DFT results

We ran HSE06 on In-on-Al substitutional defect near the amorphous Al$_2$O$_3$/amorphous InGa$_3$Zn$_2$O$_8$ heterointerface (a-InGa$_3$Zn$_2$O$_8$ side, 0.0 Å from interface 2, site with 4 O nearest neighbors) (remark: one site in one model; shallow levels aren't counted) and found that its equilibrium trap charge state with E$_F$ at E$_v$ of a-InGa$_3$Zn$_2$O$_8$ is 2 e and its stable charge state with the Fermi level at the conduction band minimum of a-InGa$_3$Zn$_2$O$_8$ is 0.00 e. When Ga-on-Hf substitutional defect near the amorphous HfO$_2$/amorphous InGa$_3$Zn$_2$O$_8$ heterointerface (a-HfO$_2$ side, 1.9 Å from interface 1, site with 6 O nearest neighbors) is calculated with HSE06 (remark: one site in one model; shallow levels aren't counted), the equilibrium trap charge state with E$_F$ at E$_v$ of a-InGa$_3$Zn$_2$O$_8$ is 1 e and the stable charge state with the Fermi level at the conduction band minimum of a-InGa$_3$Zn$_2$O$_8$ is -1 e.